DFT results

- BiAt [C2/m], point defect Te_Bi (5-fold site), 1/12 substitution: DFT-LDA (remark: doubtful: the moment doesn't fit the electron count, so bands are partly filled on this k-mesh) net spin magnetisation per cell 0.736 μB, largest single-site spin moment (m_max) 0.378 μB
- ZnS [P3m1], Zr substituting for Zn (site 1 of 8), 1 in 24: DFT-LDA (remark: doubtful: the moment doesn't fit the electron count, so bands are partly filled on this k-mesh) net spin magnetisation per cell 1.875 μB, largest single-site spin moment (m_max) 1.549 μB
- Ba2RuSnO6 [Fm-3m], point defect Sn_i^{0}, supercell of 30 atoms: HSE06 hybrid DFT net spin magnetisation per cell 4 μB, largest single-site spin moment (m_max) 1.223 μB
- chalcopyrite magnesium silicon arsenide, point defect Sn_As, 5% Sn-doped: DFT (PBEsol) net spin magnetisation per cell 1 μB, largest single-site spin moment (m_max) 0.176 μB